O interstitial in an amorphous In-Ga mixed oxide (In:Ga = 1:1 by moles of metal), site hosting a peroxide anion at net defect charge 0, cation–O distances 1.90 Å (Ga), 2.18 and 2.53 Å (both In) for one atom, 2.13 and 2.43 Å (both In) for the other by DD-PBE0 (remark: a learned potential made the glass; not checked against measurements, and a related check on crystals missed; a single hole may be bound too weakly; one site in one model; a lower form of another sort isn't counted) => U_eff -0.93 eV